Computed values

KClO2 (Cmcm, No. 63)
functional: DFT-r2SCAN
distance to the convex hull: 362 meV atom⁻¹
E_coh: 2.73 eV per atom
density ρ: 2.48 g cm⁻³

CsRb2FeCl5 (I4/mcm, No. 140)
functional: r²SCAN+U+rVV10
distance to the convex hull: 6 meV atom⁻¹
density ρ: 3.23 g cm⁻³